First-principles data

PET-MAD-S 1.6 (machine-learned potential) predicts that L12 Pt3Ag (uniaxially strained by +0.75% along [111]) has a ΔE vs. the undeformed cell of 0.490 meV/atom and a uniaxial stress (+ tensile, − compressive) of 1.269 GPa.
PET-OMat-S (machine-learned potential) gives RuCo2IrRh2Al6 (#25) an enthalpy of formation of -0.84 eV atom⁻¹.